DFT results

We ran DFT (r2SCAN) on CaIn<sub>2</sub>Sn<sub>2</sub> (Cmcm, #63) and found that its L* is 91, its CIELAB red-green coordinate a* is 1, its colour coordinate b* is 0.00 and its chroma C* is 1.
We ran DFT (r2SCAN) on Ag<sub>2</sub>Au<sub>4</sub>Sn<sub>3</sub> (C2/m, #12) and found that its L* is 85, its CIELAB red-green coordinate a* is 3, its colour coordinate b* is 3 and its chroma C* is 4.
When Mg<sub>14</sub>ZnSb (Amm2, #38) is calculated with DFT (r2SCAN), the L* is 94, the CIELAB red-green coordinate a* is 0.00, the colour coordinate b* is 0.00 and the chroma C* is 0.00.
We ran DFT (r2SCAN) on Ta2NbIr (Ama2) and found that its L* is 83, its CIELAB red-green coordinate a* is 1, its colour coordinate b* is -2 and its chroma C* is 2.
When TaRhPt<sub>4</sub> (C2/m, #12) is calculated with DFT (r2SCAN), the L* is 81, the CIELAB red-green coordinate a* is 1, the colour coordinate b* is 0.00 and the chroma C* is 1.
When Sc<sub>2</sub>RuIn<sub>2</sub> (I4/mmm, #139) is calculated with DFT (r2SCAN), the L* is 85, the CIELAB red-green coordinate a* is -1, the colour coordinate b* is 4 and the chroma C* is 5.
When Ca<sub>3</sub>Pd<sub>5</sub>Al<sub>2</sub> (P4/mbm, #127) is calculated with DFT (r2SCAN), the L* is 87, the CIELAB red-green coordinate a* is -4, the colour coordinate b* is 15 and the chroma C* is 15.
We ran DFT (r2SCAN) on BaPd<sub>3</sub>In<sub>2</sub> (P6/mmm, #191) and found that its L* is 80, its CIELAB red-green coordinate a* is -1, its colour coordinate b* is 15 and its chroma C* is 15.
When ScZr<sub>5</sub> (Amm2, #38) is calculated with DFT (r2SCAN), the L* is 83, the CIELAB red-green coordinate a* is -1, the colour coordinate b* is 1 and the chroma C* is 1.
When Cu<sub>2</sub>Zn<sub>3</sub> (Fdd2, #43) is calculated with DFT (r2SCAN), the L* is 86, the CIELAB red-green coordinate a* is -1, the colour coordinate b* is -2 and the chroma C* is 2.
We ran DFT (r2SCAN) on Eu2Ge (Pnma) and found that its L* is 73, its CIELAB red-green coordinate a* is 0.00, its colour coordinate b* is 0.00 and its chroma C* is 0.00.
We ran DFT (r2SCAN) on LaRhPdGa2 (I-4m2) and found that its L* is 77, its CIELAB red-green coordinate a* is 2, its colour coordinate b* is 4 and its chroma C* is 5.
We ran DFT (r2SCAN) on SrCuAu<sub>2</sub> (R-3m, #166) and found that its L* is 79, its CIELAB red-green coordinate a* is 5, its colour coordinate b* is 7 and its chroma C* is 9.
When B2 AgZn is calculated with DFT (r2SCAN), the L* is 83, the CIELAB red-green coordinate a* is 19, the colour coordinate b* is 5 and the chroma C* is 20.
We ran DFT (r2SCAN) on Sc<sub>4</sub>Pt<sub>3</sub>Zn (R-3m, #166) and found that its L* is 71, its CIELAB red-green coordinate a* is 10, its colour coordinate b* is 24 and its chroma C* is 26.
We ran DFT (r2SCAN) on NbRuRhZn (F-43m) and found that its L* is 78, its CIELAB red-green coordinate a* is 3, its colour coordinate b* is -5 and its chroma C* is 6.
When CrMn<sub>2</sub>Ni (P4/mmm, #123) is calculated with DFT (r2SCAN), the L* is 72, the CIELAB red-green coordinate a* is 3, the colour coordinate b* is -2 and the chroma C* is 4.
When Y3IrPtAgIn3 (P-6) is calculated with DFT (r2SCAN), the L* is 78, the CIELAB red-green coordinate a* is -1, the colour coordinate b* is 4 and the chroma C* is 4.
We ran DFT (r2SCAN) on ordered Mg<sub>2.5</sub>Zn<sub>0.5</sub>In (P6<sub>3</sub>/mmc, #194) and found that its L* is 91, its CIELAB red-green coordinate a* is -1, its colour coordinate b* is -2 and its chroma C* is 2.
We ran DFT (r2SCAN) on Pt<sub>5</sub>Zn (C2/m, #12) and found that its L* is 87, its CIELAB red-green coordinate a* is 1, its colour coordinate b* is 5 and its chroma C* is 5.
When VFeRuSi (F-43m, #216) is calculated with DFT (r2SCAN), the L* is 79, the CIELAB red-green coordinate a* is 1, the colour coordinate b* is -2 and the chroma C* is 2.
When BaTiRuP<sub>2</sub> (I-4m2, #119) is calculated with DFT (r2SCAN), the L* is 69, the CIELAB red-green coordinate a* is 5, the colour coordinate b* is 3 and the chroma C* is 6.
We ran DFT (r2SCAN) on Cu5PdS4 (Pmmn) and found that its L* is 55, its CIELAB red-green coordinate a* is 16, its colour coordinate b* is 2 and its chroma C* is 16.
We ran DFT (r2SCAN) on Y<sub>3</sub>Pd<sub>4</sub>Zn<sub>7</sub> (C2/m, #12) and found that its L* is 84, its CIELAB red-green coordinate a* is -1, its colour coordinate b* is 9 and its chroma C* is 9.